DFT results

With DFT (r2SCAN), we obtain for an O atom (bonded to 1 Ga and 2 Zn; 3.79 Å from the defect) at interstitial H (charge -1; as a hydroxyl; nearest metals Zn at 2.4 Å, Ga at 2.5 Å, In at 2.6 Å, Zn at 2.7 Å and Zn at 2.7 Å) in a-In–Ga–Zn–O with cation ratio In:Ga:Zn = 1:4:1 (remark: not checked against measurements; a learned potential made the glass; it may ionize in a larger cell; metals trap two of the electrons, and in HSE06 such forms are almost never as stable as charge +1; without the cell's charged background, about 0.2 eV higher per unit of positive charge; with the core hole its sign may differ) an initial-state O 1s binding energy relative to the average for oxygen in the defect-free film of -0.44 eV and an initial-state O 1s core-level binding energy shift relative to the same atom in the defect-free structure of -0.36 eV.
With DFT (r2SCAN), we obtain for an O atom (bonded to 1 In, 1 Ga and 1 Zn; 3.02 Å from the defect) at an O vacancy with one H 2.8 Å away (charge -1; as H on metal; the missing O was bonded to 2 Ga and 2 Zn; the metals nearest to the vacant site are Ga at 1.5 Å, Ga at 1.6 Å, Zn at 2.5 Å, Zn at 2.8 Å and Ga at 3.6 Å) in InGaZnO$_4$ (amorphous, low density, 5.24 g/cm³) (remark: not checked against measurements; a learned potential made the glass; metals trap two of the electrons, and in HSE06 such forms are almost never as stable as charge +1; without the cell's charged background, about 0.2 eV higher per unit of positive charge; with the core hole its sign may differ) an initial-state O 1s binding energy relative to the average for oxygen in the defect-free film of -0.10 eV and an initial-state O 1s core-level binding energy shift relative to the same atom in the defect-free structure of -0.35 eV.
With DFT (r2SCAN), we obtain for an O atom (bonded to 2 In and 2 Ga; to 1 In and 2 Ga without the defect; 2.85 Å from the defect) at an O vacancy with one H 2.6 Å away (charge -1; as H on metal; the missing O was bonded to 2 In and 1 Ga; the metals nearest to the vacant site are In at 1.4 Å, In at 1.9 Å, Ga at 2.2 Å, In at 3.4 Å and In at 3.4 Å) in amorphous In-Ga-O with In:Ga = 2:1 (remark: not checked against measurements; a learned potential made the glass; metals trap two of the electrons, and in HSE06 such forms are almost never as stable as charge +1; without the cell's charged background, about 0.2 eV higher per unit of positive charge; with the core hole its sign may differ) an initial-state O 1s binding energy relative to the average for oxygen in the defect-free film of -0.30 eV and an initial-state O 1s core-level binding energy shift relative to the same atom in the defect-free structure of 0.27 eV.
Calculations on an O atom (bonded to 2 In and 2 Zn; 2.98 Å from the defect) at interstitial H (charge +1; as a hydroxyl; nearest metals Zn at 2.3 Å, Zn at 2.4 Å, In at 2.6 Å, In at 2.8 Å and In at 2.9 Å) in amorphous In-Zn-O with In:Zn = 1:3 with DFT (r2SCAN) (remark: not checked against measurements; a learned potential made the glass; without the cell's charged background, about 0.2 eV higher per unit of positive charge; with the core hole its sign may differ) yield an initial-state O 1s binding energy relative to the average for oxygen in the defect-free film of 0.25 eV and an initial-state O 1s core-level binding energy shift relative to the same atom in the defect-free structure of 0.40 eV.
With DFT (r2SCAN), we obtain for an O atom (bonded to 3 Ga; 3.36 Å from the defect) at interstitial H (charge -1; as a hydroxyl; nearest metals Ga at 2.4 Å, Ga at 2.5 Å, In at 2.6 Å, Ga at 3.0 Å and Ga at 3.1 Å) in amorphous In-Ga-O with In:Ga = 1:5 (remark: not checked against measurements; a learned potential made the glass; metals trap two of the electrons, and in HSE06 such forms are almost never as stable as charge +1; without the cell's charged background, about 0.2 eV higher per unit of positive charge; with the core hole its sign may differ) an initial-state O 1s binding energy relative to the average for oxygen in the defect-free film of -0.14 eV and an initial-state O 1s core-level binding energy shift relative to the same atom in the defect-free structure of 0.05 eV.
With DFT (r2SCAN), we obtain for an O atom (bonded to 3 In and 1 Zn; 2.94 Å from the defect) at an O vacancy with one H 2.0 Å away (charge -1; as H on metal; the missing O was bonded to 3 In and 1 Ga; the metals nearest to the vacant site are Ga at 1.8 Å, In at 1.8 Å, In at 2.2 Å, In at 2.4 Å and Ga at 3.8 Å) in a-In–Ga–Zn–O with cation ratio In:Ga:Zn = 3:2:1 (remark: not checked against measurements; a learned potential made the glass; it may ionize in a larger cell; metals trap two of the electrons, and in HSE06 such forms are almost never as stable as charge +1; without the cell's charged background, about 0.2 eV higher per unit of positive charge; with the core hole its sign may differ) an initial-state O 1s binding energy relative to the average for oxygen in the defect-free film of -0.20 eV and an initial-state O 1s core-level binding energy shift relative to the same atom in the defect-free structure of -0.15 eV.